First-principles data

bare Mo(110) slab, reaction [C4H9S]* + AlCl3 → Cl* + [C4H9S]AlCl2* at a full inhibitor layer of butanethiol (bound by BuSH → C4H9S* + ½ H2; 5.9 per nm²), less one molecule per cell,, 1.54 nm² cell; r²SCAN+rVV10 (remark: not checked against measurements; other bonds change too); reaction energy to the adsorbed products, relative to the separated reactants: -1.98 eV
bare Ru(0001) slab, reaction Ru(acac)3 → Ru(acac)2* + acac* (Ru(acac)3 = tris(acetylacetonato)ruthenium) at a full inhibitor layer of aniline (bound by aniline → C6H6N* + ½ H2; 1.9 per nm²), 1.57 nm² cell; rev-vdW-DF2//r²SCAN+rVV10 (remark: not checked against measurements; its electronic state is in doubt); reaction energy to the adsorbed products, relative to the separated reactants: 0.14 eV
amorphous WO3 with 4.1 OH per nm² (a model of tungsten's native oxide), reaction O-[C6H11]* + Hf(NMe2)4 → O-Hf(NMe2)3* + [C6H11]NMe2 (Hf(NMe2)4 = tetrakis(dimethylamido)hafnium) at a full inhibitor layer of 3-hexyne (bound by hexyne + H* → C6H11*; 2.7 per nm²), 1.46 nm² cell; HSE06-D3(BJ)//r²SCAN+rVV10 (remark: not checked against measurements; a surface atom is drawn up, over an unknown barrier; one patch of a glass that a learned potential made); reaction energy to the adsorbed products, relative to the separated reactants: -0.13 eV; reaction energy including product desorption, relative to the separated reactants: -0.85 eV
Si(100)-(2×1), with one NH2 and one H on each dimer, and every NH2 on the same side of the row, reaction N-H* + HfCl4 → N-HfCl3* + HCl at a full inhibitor layer of butanethiol (bound by BuSH + NH2* → C4H9S* + NH3; 3.4 per nm²), less one molecule per cell,, 1.18 nm² cell; optB88-vdW//r²SCAN+rVV10 (remark: not checked against measurements); reaction energy to the adsorbed products, relative to the separated reactants: -0.26 eV; reaction energy including product desorption, relative to the separated reactants: 0.11 eV
clean NiAl(110) surface, reaction MoO2Cl2 → MoOCl2* + O* at a full inhibitor layer of butanethiol (bound by BuSH → C4H9S* + ½ H2; 6.5 per nm²), less one molecule per cell,, 0.92 nm² cell; rev-vdW-DF2//r²SCAN+rVV10 (remark: not checked against measurements; the inhibitors move aside, over an unknown barrier; the reference layer relaxed to a lower form); reaction energy to the adsorbed products, relative to the separated reactants: -2.13 eV
model ruthenium native oxide, disordered RuO₂ on Ru(0001), OH density 3.8 per nm², reaction hexyne → C6H10* (in which its C bonds to the surface's O; hexyne = 3-hexyne), 1.57 nm² cell; r²SCAN+rVV10 (remark: not checked against measurements; one patch of a glass that a learned potential made); ΔE_rxn (separated reactants → adsorbed products, surface annealed): -3.35 eV
clean TiN(100) surface, reaction C4H3S* + H2 → thiophene + H* at a full inhibitor layer of thiophene (bound by thiophene → C4H3S* + ½ H2; 3.9 per nm²), 1.78 nm² cell; RPBE//r²SCAN+rVV10 (remark: r2SCAN+rVV10 missed its lab check on layers' densities and losses; other bonds change too); reaction energy including product desorption, relative to the separated reactants: -0.54 eV; energy cost of desorbing the volatile by-product: -1.05 eV
bare Pt(111) slab, reaction C4H9S* → C4H8 + SH* at a full inhibitor layer of butanethiol (bound by BuSH → C4H9S* + ½ H2; 5.4 per nm²), 1.67 nm² cell; RPBE//r²SCAN+rVV10 (remark: r2SCAN+rVV10 missed its lab check on layers' densities and losses; the reference surface relaxed to a lower form); reaction energy to the separated products: -0.22 eV
amorphous Si₃N₄ with F and NH surface densities of 4.3 and 4.3 nm⁻², respectively, reaction N-H* + RuCp2 → N-Ru(C5H5)* + CpH (RuCp2 = bis(cyclopentadienyl)ruthenium), 1.16 nm² cell; rev-vdW-DF2//r²SCAN+rVV10 (remark: not checked against measurements; its edge-sharing tetrahedra may be unusually reactive; one patch of a glass that a learned potential made; the slab has a lower form); reaction energy to the adsorbed products, relative to the separated reactants: 0.74 eV; reaction energy including product desorption, relative to the separated reactants: 2.48 eV; energy cost of desorbing the volatile by-product: 1.74 eV
hydroxylated monoclinic HfO2(-111), with 2.3 terminal OH and 2.3 bridging OH per nm², reaction [C6H6N]* + MoCl5 → Cl* + [C6H6N]MoCl4 at a full inhibitor layer of aniline (bound by aniline + OH* → C6H6N* + H2O; 4.6 per nm²), 1.31 nm² cell; optB88-vdW//r²SCAN+rVV10 (remark: not checked against measurements); reaction energy to the adsorbed products, relative to the separated reactants: -1.46 eV; reaction energy including product desorption, relative to the separated reactants: -0.51 eV
NH₂-terminated α-cristobalite SiO₂(101) (4.9 NH₂/nm²), reaction N-H* + Hf(MeCp)2Me(OMe) → N-Hf(MeCp)2Me* + MeOH (Hf(MeCp)2Me(OMe) = methoxo(methyl)bis(methylcyclopentadienyl)hafnium), 1.63 nm² cell; ωB97M-V//r²SCAN+rVV10 (remark: not checked against measurements; the slab has a lower form; the surface is metastable, as it has a lower form); reaction energy including product desorption, relative to the separated reactants: 0.10 eV
bare Cu(111) slab, reaction HfCp(OMe)3 → Hf(C5H5)(OMe)2* + OMe* (HfCp(OMe)3 = (cyclopentadienyl)trimethoxohafnium) at a full inhibitor layer of acetic acid (bound by AcOH → C2H3O2* + ½ H2; 6.7 per nm²), 1.48 nm² cell; rev-vdW-DF2//r²SCAN+rVV10 (remark: not checked against measurements; the inhibitors move aside, over an unknown barrier); reaction energy to the adsorbed products, relative to the separated reactants: 0.33 eV
H-terminated 4H-SiC(0001) (one H per surface Si atom), reaction Si-H* + HfCp(NMe2)3 → Si-Hf(C5H5)(NMe2)2* + HNMe2 (HfCp(NMe2)3 = (cyclopentadienyl)tris(dimethylamido)hafnium), 0.98 nm² cell; r²SCAN+rVV10 (remark: not checked against measurements; on the hexagonally stacked one of this polytype's two terraces); reaction energy including product desorption, relative to the separated reactants: 0.90 eV
bare C54-TiSi2(001), reaction [C2H5O]* + Hf(NMe2)4 → NMe2* + [C2H5O]Hf(NMe2)3 (Hf(NMe2)4 = tetrakis(dimethylamido)hafnium) at a full inhibitor layer of ethanol (bound by EtOH → C2H5O* + H*; 5.1 per nm²), less one molecule per cell,, 1.57 nm² cell; optB88-vdW//r²SCAN+rVV10 (remark: not checked against measurements; other bonds change too; the slab has a lower form); reaction energy to the adsorbed products, relative to the separated reactants: 0.35 eV; reaction energy including product desorption, relative to the separated reactants: 0.07 eV
wurtzite CoO(0001) with 5.7 bridging OH per nm² (a model of cobalt's native oxide), reaction [C4H10O3P]* + Ru(tmm)(CO)3 → [C4H10O3P]Ru(tmm)(CO)2* + CO (Ru(tmm)(CO)3 = tricarbonyl(trimethylenemethane)ruthenium) at a full inhibitor layer of butylphosphonic acid (bound by BuPO3H2 → PC4H10O3* + H*; 2.8 per nm²), 1.40 nm² cell; optB88-vdW//r²SCAN+rVV10 (remark: not checked against measurements; this method nearly closes the oxide's gap); reaction energy to the adsorbed products, relative to the separated reactants: 0.50 eV; reaction energy including product desorption, relative to the separated reactants: 0.54 eV
a-Al₂O₃ (7.2 OH/nm²), reaction [C6H5O3P]H* + MoCl5 → [C6H5O3P]MoCl4* + HCl at a full inhibitor layer of phenylphosphonic acid (bound by PhPO3H2 + OH* → PC6H6O3* + H2O; 3.6 per nm²), less one molecule per cell,, 1.11 nm² cell; r²SCAN+rVV10 (remark: not checked against measurements; one patch of a glass that a learned potential made; the reference layer relaxed to a lower form; the slab has a lower form); reaction energy including product desorption, relative to the separated reactants: -0.15 eV
hydroxylated m-ZrO₂(1̄11) with 4.5 bridging OH/nm², reaction O-H* + MoO2(acac)2 → O-MoO(OH)(acac)2* (MoO2(acac)2 = bis(acetylacetonato)dioxomolybdenum), 1.33 nm² cell; optB88-vdW//r²SCAN+rVV10 (remark: not checked against measurements; other bonds change too); ΔE_rxn (separated reactants → adsorbed products, surface annealed): -2.05 eV
Cu2O(100) with 5.6 bridging OH per nm² (a model of copper's native oxide), reaction Ru(cymene)(chd) → C16H21Ru* + H* (by C-H scission, and then H2O leaves to the gas, taking the surface's OH with it; Ru(cymene)(chd) = (1,3-cyclohexadiene)(p-cymene)ruthenium), 1.43 nm² cell; HSE06-D3(BJ)//r²SCAN+rVV10 (remark: not checked against measurements; the gaseous product is hardly bound there); reaction energy to the adsorbed products, relative to the separated reactants: 0.15 eV
amorphous MoO₃ with 4.1 OH per nm² (a model of molybdenum's native oxide) on which MoO₂Br₂ has reacted with a surface O-H* to give O-MoO₂Br* and HBr, reaction MoO2Br* + H2 → (MoO2Br·H2)* (with its H-H bond parted), 1.46 nm² cell; rev-vdW-DF2//r²SCAN+rVV10 (remark: not checked against measurements; one patch of a glass that a learned potential made; the path was followed in a higher electronic state; the precursor's own reaction is doubtful); reaction energy to the adsorbed products, relative to the separated reactants: -0.58 eV
hydroxylated hexagonal La2O3(0001), with 10.0 OH per nm², reaction O-H* + MoCl5 → O-MoCl4* + HCl, 1.20 nm² cell; rev-vdW-DF2//r²SCAN+rVV10 (remark: not checked against measurements; the slab has a lower form; the surface has many forms, and lower ones may exist); reaction energy to the adsorbed products, relative to the separated reactants: -2.60 eV; reaction energy including product desorption, relative to the separated reactants: -2.48 eV; energy cost of desorbing the volatile by-product: 0.12 eV
bare W(110), reaction MoOF4 → MoF4* + O* at a full inhibitor layer of aniline (bound by aniline → C6H6N* + ½ H2; 2.7 per nm²), less one molecule per cell,, 1.48 nm² cell; optB88-vdW//r²SCAN+rVV10 (remark: not checked against measurements); reaction energy to the adsorbed products, relative to the separated reactants: -4.30 eV
clean c-TaN(100), distorted, reaction butanal → C4H7O* + H* (by C-H scission, on the surface's metal atoms), 1.54 nm² cell; r²SCAN+rVV10 (remark: not checked against measurements; a structure isn't fully relaxed; the ideal slab's distortion is peculiar to this cell); reaction energy to the adsorbed products, relative to the separated reactants: -2.38 eV
Si0.5Ge0.5(100), with OH on each dimer's Si and H on its Ge, on alternate sides of the row, reaction Ge-H* + MoOCl4 → Ge-(MoOCl4·H)*, 1.22 nm² cell; r²SCAN+rVV10 (remark: not checked against measurements; one random arrangement of the alloy); reaction energy to the adsorbed products, relative to the separated reactants: -0.67 eV